Computed values

When the reaction O-H* + InMe3 → O-InMe2* + CH4 (InMe3 = trimethylindium) at a full inhibitor layer of aniline (bound by aniline + OH* → C6H6N* + H2O; 4.2 per nm²) on amorphous HfO$_2$ with 6.7×10¹⁴ OH/cm² (lateral cell area 1.19 nm², under 10 Pa of gas) is calculated with transition-state theory on r²SCAN+rVV10 (remark: not checked against measurements; one patch of a glass that a learned potential made; with estimated vibrations), the Arrhenius parameter E$_a$ for the rate constant from the adsorbed state at 250 °C is 1.29 eV, the log10 A (s⁻¹), reaction from the adsorbed state, 250 °C is 9.2, the log k (base 10, k in s⁻¹) for the surface reaction from the adsorbed state at 250 °C is -3.2, the common logarithm of the rate coefficient for the reverse process (per second) at 250 °C is -6.6 and the log10 of the fraction of impinging molecules that react at 250 °C is -14.2.
When the reaction Ru(chd)(CO)3 → Ru(chd)(CO)2* + CO* (Ru(chd)(CO)3 = tricarbonyl(1,3-cyclohexadiene)ruthenium) on bare TaN(100), cubic phase, distorted (in-plane cell area 1.54 nm²) is calculated with rev-vdW-DF2//r²SCAN+rVV10 (remark: r2SCAN+rVV10 missed its lab check on barriers; a structure isn't fully relaxed; its electronic state is in doubt; the ideal slab's distortion is peculiar to this cell; the saddle may be that of another motion), the barrier height measured from the adsorbed state is 0.69 eV and the E$_{TS}$ relative to the separated reactants is -2.05 eV.
We ran rev-vdW-DF2//r²SCAN+rVV10 on MoCl5 adsorbed on a full inhibitor layer of diethyl disulfide (bound by Et2S2 → 2 C2H5S*; 2.8 per nm²) on TiN(100) (clean surface) (in-plane cell area 1.78 nm²) (remark: not checked against measurements; its electronic state is in doubt; the adsorbed precursor is ionized, so this holds only at about one per cell) and found that its molecular adsorption energy (negative if bound) is -1.16 eV.
When the reaction Hf(MeCp)2Me(OMe) → C14H19HfO* + H* (by C-H scission; Hf(MeCp)2Me(OMe) = methoxo(methyl)bis(methylcyclopentadienyl)hafnium) at a full inhibitor layer of butanethiol (bound by BuSH → C4H9S* + ½ H2; 6.1 per nm²), less one molecule per cell, on bare W(110) surface (in-plane cell area 1.48 nm²) is calculated with r²SCAN+rVV10 (remark: not checked against measurements; the reference layer relaxed to a lower form), the reaction energy to the adsorbed products, relative to the separated reactants is 1.03 eV.
We ran r²SCAN+rVV10 on the reaction Ta(NtBu)(NMe2)3 → Ta(NtBu)(NMe2)2* + NMe2* (Ta(NtBu)(NMe2)3 = (tert-butylimido)tris(dimethylamido)tantalum) at a full inhibitor layer of (dimethylamino)trimethylsilane (bound by SiMe3(NMe2) → SiC5H14N* + ½ H2; 2.0 per nm²), less one molecule per cell, on bare Mo(110) surface (in-plane cell area 1.54 nm²) and found that its transition-state Ta–N distance (reacting atoms) is 2.99 Å and its transition-state N–Mo distance (reacting atoms) is 2.10 Å.
We ran r²SCAN+rVV10 on the reaction C8H18O3P* → C8H17* + HO3P* at a full inhibitor layer of octylphosphonic acid (bound by OctPO3H2 → PC8H18O3* + ½ H2; 5.7 per nm²) on bare Ru(0001) surface (in-plane cell area 1.57 nm²) and found that its d$_{TS}$(P–C) of the bond cleaved in the reaction is 2.54 Å and its TS imaginary frequency (lower bound) is 815 cm⁻¹.
When the reaction O-[C3H9Si]* + MoO2Cl2 → O-MoOCl2(O[C3H9Si])* at a full inhibitor layer of (dimethylamino)trimethylsilane (bound by SiMe3(NMe2) + H* → SiC3H9* + C2H7N; 2.8 per nm²), less one molecule per cell, on (0001) facet of wurtzite-type ZnO bearing 5.6 bridging hydroxyl (OH) groups per square nanometer (in-plane cell area 1.44 nm²) is calculated with optB88-vdW//r²SCAN+rVV10 (remark: not checked against measurements; other bonds change too; the polar slab has an unscreened field), the reaction energy to the adsorbed products, relative to the separated reactants is -1.66 eV.
We ran ωB97M-V//r²SCAN+rVV10 on the reaction Ru(dmpd)* + H2 → RuH* + Hdmpd on β-Si3N4(0001) with 6.0 OH and 6.0 NH per nm², carrying the product of O-H* + Ru(dmpd)2 → O-Ru(dmpd)* + Hdmpd (1.50 nm² cell) (remark: not checked against measurements; a spin crossing wasn't calculated; the precursor's own reaction is doubtful; the saddle may be that of another motion; the slab has a lower form) and found that its barrier height measured from the adsorbed state is 0.39 eV and its E$_{TS}$ relative to the separated reactants is 0.13 eV.
When the reaction MoO2Cl2 → MoO2Cl2* (in which the surface's Ge-Si bond parts) on (2×1)-reconstructed Si$_{0.5}$Ge$_{0.5}$(100) with each dimer atom capped by one H (lateral cell area 1.22 nm², under 10 Pa of gas) is calculated with transition-state theory on r²SCAN+rVV10 (remark: this method missed its lab check on sticking probabilities; a spin crossing wasn't calculated; a structure isn't fully relaxed; one random arrangement of the alloy; the product can fall back, so it assumes a further step that takes 1 s; with estimated vibrations), the lg(r$_{net}$ / s⁻¹) per site, competing pathways excluded, T = 150 °C is -6.8, the lg(r$_{net}$ / s⁻¹) per site, competing pathways excluded, T = 250 °C is -5.6, the lg(r$_{net}$ / s⁻¹) per site, competing pathways excluded, T = 350 °C is -5.1 and the lg(r$_{net}$ / s⁻¹) per site, competing pathways excluded, T = 450 °C is -6.0.
We ran transition-state theory on r²SCAN+rVV10 on MoO2Cl2 adsorbed on a full inhibitor layer of (dimethylamino)trimethylsilane (bound by SiMe3(NMe2) → SiC5H14N* + ½ H2; 2.0 per nm²) on pristine tetragonal W$_2$N(001) adopting the β-Mo$_2$N structure (lateral cell area 1.46 nm², under 10 Pa of gas) (remark: not checked against measurements; its electronic state is in doubt; the slab has a lower form; with estimated vibrations) and found that its log₁₀ of the equilibrium fractional surface coverage of the undissociated molecule at 400 °C, reactions excluded is 0.0.
When the reaction [C7H5O2]* + HfCl4 → Cl* + [C7H5O2]HfCl3* at a full inhibitor layer of benzoic acid (bound by PhCOOH → C7H5O2* + ½ H2; 5.4 per nm²) on bare Cu(111) (1.48 nm² cell, gas at 10 Pa) is calculated with transition-state theory on rev-vdW-DF2//r²SCAN+rVV10 (remark: not checked against measurements; a chelated product may be lower; an inhibitor lifts off the surface, over an unknown barrier; from a constrained structure, not a true saddle; includes a rearrangement of the surface; the top may be a constrained point on the way into the layer; with estimated vibrations), the lg(r$_{net}$ / s⁻¹) per site, competing pathways excluded, T = 150 °C is -17.8, the lg(r$_{net}$ / s⁻¹) per site, competing pathways excluded, T = 250 °C is -14.1 and the lg(r$_{net}$ / s⁻¹) per site, competing pathways excluded, T = 350 °C is -11.6.
When the reaction HfCl4 → HfCl4* (between the inhibitors) at a full inhibitor layer of 3-hexyne (bound by hexyne + H* → C6H11*; 2.8 per nm²) on OH-covered Cu$_2$O(100) (5.6 bridging OH per nm²), a model for native Cu oxide (in-plane cell area 1.43 nm²) is calculated with r²SCAN+rVV10 (remark: not checked against measurements), the reaction energy to the adsorbed products, relative to the separated reactants is -1.88 eV.